HSE06 gives an O atom (bonded to 2 Si at 1.62 to 1.65 Å with an angle of 153°; 3.1 Å from the defect's centre; 0.9 Å into the amorphous SiO2 from the interface) at an N dangling bond (backed by two Si) with S in place of the N (charge 0; 2.1 Å into the amorphous SiO2 from the interface) in a stack of SiO₂/Si(001) system with nitrogen incorporation (remark: one small model of the interface) a net charge on O from ground-state IAO population analysis of -0.90 e.

HSE06 predicts that an O atom (bonded to 2 Zr at 2.10 to 2.20 Å and 2 Hf at 2.28 to 2.42 Å; 2.1 Å from the defect's centre; 2.5 Å into the orthorhombic Hf0.5Zr0.5O2 from the interface) at an O vacancy (charge +2; 3.0 Å into the orthorhombic Hf0.5Zr0.5O2 from the interface) in a stack of orthorhombic Hf0.5Zr0.5O2(100) on amorphous SiO2 (remark: one small model of the interface; the alloy is an ordered stand-in) has a net charge on O from ground-state IAO population analysis of -0.83 e.

HSE06 predicts that an O atom (bonded to 2 Si at 1.63 Å with an angle of 129°; 6.0 Å into the amorphous SiO2 from the interface) in a stack of all-amorphous HfO₂-on-SiO₂ stack (remark: one small model of the interface) has a net charge on O from ground-state IAO population analysis of -0.93 e.

HSE06 gives an O atom (bonded to 2 Si at 1.61 to 1.62 Å with an angle of 144°; 4.7 Å from the defect's centre; 3.2 Å into the amorphous SiO2 from the interface at the Si face (0001) of 4H-SiC) at an O vacancy (charge 0; 5.4 Å into the amorphous SiO2 from the interface at the Si face (0001) of 4H-SiC) in a stack of nitrided SiO2 on the polar faces of 4H-SiC (remark: one small model of the interface) a net charge on O from ground-state IAO population analysis of -0.89 e.

HSE06 on HSE06+D3(BJ) geometries predicts that an O atom (bonded to 2 Al at 1.69 to 1.72 Å with an angle of 117°; 1.7 Å into the amorphous Al2O3 from the interface) in a stack of amorphous Al2O3 on monolayer WSe2 (remark: one small model of the interface) has a net charge on O from ground-state IAO population analysis of -0.97 e.

HSE06 gives an O atom (bonded to 3 Al at 1.77 to 1.84 Å; 2.6 Å from the defect's centre; 3.8 Å into the amorphous Al2O3 from the interface) at an O vacancy (charge +2; 5.2 Å into the amorphous Al2O3 from the interface) in a stack of all-amorphous ZrO₂-on-Al₂O₃ stack (remark: one small model of the interface; includes a wider rearrangement of the stack) a net charge on O from ground-state IAO population analysis of -0.91 e.

HSE06 gives an O atom (bonded to 2 Al at 1.84 to 1.99 Å, 1 Zr at 2.13 Å and 1 Hf at 2.25 Å; at the interface) in a stack of (100)-oriented orthorhombic Hf₀.₅Zr₀.₅O₂ on amorphous Al₂O₃ (remark: one small model of the interface; the alloy is an ordered stand-in) a net charge on O from ground-state IAO population analysis of -0.83 e.

HSE06 predicts that an O atom (bonded to 3 Hf at 1.98 to 2.10 Å; 1.7 Å into the amorphous HfO2 from the SiO2/HfO2 interface nearest the channel's lower face) in a stack of HfO2/SiO2 on Si(001) (model 2) (remark: one small model of the interface) has a net charge on O from ground-state IAO population analysis of -0.75 e.